{"compound": "lithia", "space_group": "P42/mnm", "system": "(101) face, 10.0 Å film", "method": "sX-LDA", "calculated lowest direct band-gap energy E_dir [eV]": 4.107}
{"compound": "Ge3Si2C", "space_group": "P3m1", "method": "DFT (PBEsol)", "frequency of the lowest Γ-point optical mode (negative values denote imaginary frequencies) [cm-1]": 71.54}